Computed values

[r²SCAN] ordered CdSe0.5Te0.5 (R3m), -1% [0001] uniaxial strain: energy difference ΔE with respect to the unstrained lattice = 0.627 meV per atom, axial stress under uniaxial loading (tensile positive) = -0.543 GPa
[PET-OMat-S+D3(BJ) (machine-learned potential)] monoclinic disilver carbonate, (010)-plane biaxial strain: +0.75%: energy difference ΔE with respect to the unstrained lattice = 0.365 meV per atom, mean in-plane normal stress in the tension-positive convention = 0.621 GPa
[r²SCAN] Be5Pt (F-43m), +3.38% [001]/[110] shear strain: energy difference ΔE with respect to the unstrained lattice = 5.342 meV per atom, shear stress τ = 5.595 GPa
[SCAN+rVV10] Cs2RbTlCl4 (I4/mmm), +1% [001] uniaxial strain: energy difference ΔE with respect to the unstrained lattice = 0.372 meV per atom, axial stress under uniaxial loading (tensile positive) = 0.409 GPa
[LDA] MoSi2-type Au2Al (I4/mmm), +3% biaxial strain in the (110) plane (remark: doubtful): energy difference ΔE with respect to the unstrained lattice = 13.45 meV per atom
[r2SCAN-L] ordered In0.75Ga0.25P0.5As0.5 (Amm2), +2.25% [100]/[010] shear strain: energy difference ΔE with respect to the unstrained lattice = 0.833 meV per atom, shear stress τ = 0.473 GPa
[r²SCAN] Rh2In2Sn (P-3m1), -3% biaxial strain in the (0001) plane (remark: doubtful): energy difference ΔE with respect to the unstrained lattice = 25.60 meV per atom
[MACE-MPA-0 (machine-learned potential)] K2Li2PtO4 (C2/m), +1% strain along the [001] axis, no transverse cell relaxation: energy difference ΔE with respect to the unstrained lattice = 0.416 meV per atom, axial stress under uniaxial loading (tensile positive) = 1.033 GPa
[MACE-MPA-0 (machine-learned potential)] K2NaBi (P63/mmc), -3% (0001) biaxial strain, out-of-plane dimension fixed: energy difference ΔE with respect to the unstrained lattice = 9.308 meV per atom, mean in-plane normal stress in the tension-positive convention = -1.266 GPa
[rVV10] H3SBr (R3m), -1.5% uniaxial strain along [1-100]: energy difference ΔE with respect to the unstrained lattice = 0.246 meV per atom, axial stress under uniaxial loading (tensile positive) = -0.333 GPa
[SevenNet-0 (machine-learned potential)] ordered Sc0.5In0.5WN3 (Pm), (100)-plane biaxial strain: -2%: energy difference ΔE with respect to the unstrained lattice = 4.636 meV per atom, mean in-plane normal stress in the tension-positive convention = -2.594 GPa
[r2SCAN+rVV10] K2Cd2OSe2 (C2/m), -1.5% biaxial strain in the (010) plane: energy difference ΔE with respect to the unstrained lattice = 1.972 meV per atom, mean in-plane normal stress in the tension-positive convention = -0.875 GPa
[SevenNet-0 (machine-learned potential)] SrCuAsF (P4/nmm), +2.25% [100]/[001] shear strain: energy difference ΔE with respect to the unstrained lattice = 0.708 meV per atom, shear stress τ = 0.541 GPa
[SCAN+rVV10] Ga2At3 (I41/amd), (110)-plane biaxial strain: +0.75%: energy difference ΔE with respect to the unstrained lattice = 0.082 meV per atom, mean in-plane normal stress in the tension-positive convention = 0.231 GPa
[LDA] Al3P2As (I-4m2), (001)-plane biaxial strain: +1.5%: energy difference ΔE with respect to the unstrained lattice = 3.521 meV per atom, mean in-plane normal stress in the tension-positive convention = 1.762 GPa
[GGA-PBEsol] Cs2KCo3Se6 (C2/m), (100)-plane biaxial strain: -2.4%: energy difference ΔE with respect to the unstrained lattice = 7.554 meV per atom, mean in-plane normal stress in the tension-positive convention = -2.357 GPa
[HSE] Heusler Co2MnGa (Fm-3m), +4.5% uniaxial strain along [111], other dimensions held (remark: doubtful): energy difference ΔE with respect to the unstrained lattice = 18.16 meV per atom, axial stress under uniaxial loading (tensile positive) = 8.648 GPa
[SevenNet-l3i5 (machine-learned potential)] Cd2Sn2AsSb3 (C2), -1.5% uniaxial strain along [100]: energy difference ΔE with respect to the unstrained lattice = 0.651 meV per atom, axial stress under uniaxial loading (tensile positive) = -0.397 GPa
[r²SCAN] strontium selenate (I41/a), (001)-plane biaxial strain: -1.5%: energy difference ΔE with respect to the unstrained lattice = 3.064 meV per atom, mean in-plane normal stress in the tension-positive convention = -2.408 GPa
[PET-OMat-S+D3(BJ) (machine-learned potential)] Ba3SrNb2O9 (P-3m1), (0001)-plane biaxial strain: +1.2%: energy difference ΔE with respect to the unstrained lattice = 2.418 meV per atom, mean in-plane normal stress in the tension-positive convention = 2.065 GPa
[r2SCAN+SOC] NaCaLuH6 (P-6), (0001)-plane biaxial strain: -0.5%: energy difference ΔE with respect to the unstrained lattice = 0.201 meV per atom, mean in-plane normal stress in the tension-positive convention = -0.604 GPa
[EAM (force field)] TiPdAl (P63/mmc), -1% biaxial strain in the (0001) plane: energy difference ΔE with respect to the unstrained lattice = 2.008 meV per atom, mean in-plane normal stress in the tension-positive convention = -1.896 GPa
[HISS] In5GaAs2Sb4 (C2), (001)-plane biaxial strain: +4.5%: energy difference ΔE with respect to the unstrained lattice = 38.33 meV per atom, mean in-plane normal stress in the tension-positive convention = 3.814 GPa
[r²SCAN] Sc3CuO6 (P-1), (010)-plane biaxial strain: +3%: energy difference ΔE with respect to the unstrained lattice = 20.29 meV per atom, mean in-plane normal stress in the tension-positive convention = 9.527 GPa